When As_Sc⁰ in YScAs₂O₈ [I4̄m2] (48-atom simulation cell, with respect to the elemental phases) is calculated with DFT-HSE06, the formation energy is 8.54 eV. When HfZr₂SnO₈ [P4̄2m] is calculated with Hartree-Fock, the volume is 11.2 Å³/atom. We ran DFT-PBEsol on Ca₃Mg₂Ag [P4/mmm] and found that its density of states within about 0.2 eV of the Fermi level is 0.802 states/eV per atom. We ran DFT-HSE06 on Pb₄CdS₃Te₂ [C2/m] and found that its calculated band gap is 1.06 eV. We ran DFT-PBEsol on Ti₃FeRh₂(110) [P4/mmm] (6.2 Å slab) and found that its surface energy is 2.33 J/m2. We ran DFT-r2SCAN on Pt₃Ag₂(110) [I4/mmm] (5.9 Å slab) and found that its mean distance to the nearest neighbour is 2.740 Å, its distance between the film's outermost nuclei is 4.159 Å and its shortest distance between two atoms is 2.661 Å. When Al₅P₂Sb₃(100) [Imm2] (8.3 Å slab) is calculated with DFT-HSE06, the surface energy is 0.66 J/m2. We ran MS1 on Ba_Hf in scheelite HfGeO₄ (site fraction 1/4) and found that its net spin moment of the cell is 2 μB and its largest spin moment on one atom is 0.275 μB.